DFT results

Within rev-vdW-DF2 + harmonic transition-state theory, near-surface N migration away from the bulk at stepped Mo(321) (adsorbed nitrogen at 10.8 atoms per nm² (6 per cell), only the most loosely bound atom below the surface, moving from its most favorable site between 2.15 and 4.3 Å deep to the most favorable one at most 2.15 Å deep) (remark: not checked against measurements; a whole plane shifted sideways, so it may depend on the slab's size) is found to have a common logarithm of the first-order rate constant (s⁻¹) at 200 °C of -0.9, a common logarithm of the first-order rate constant (s⁻¹) at 300 °C of 1.6 and a common logarithm of the first-order rate constant (s⁻¹) at 400 °C of 3.3.